Computed values

W on Hf's site next to Y on Hf's site in HfZrO4 [Pc] (polar orthorhombic phase, Hf and Zr in alternate (001) planes, charge +1, atom: Y with 7 O at 2.15 to 2.40 Å, part of the defect) was studied in HSE06 ΔSCF on r2SCAN geometries (remark: such values missed their lab check, which had only other elements), where its Y 3d core-level binding energy shift relative to substitutional Y on the Hf site in charge state -1 equals 0.44 eV. Within r2SCAN+rVV10, Ca adatom on free-standing 1T-phase PtSe2 monolayer with a single Pt monovacancy (activated state for permeation through the membrane) is found to have a deformation energy of the sheet of 1.48 eV.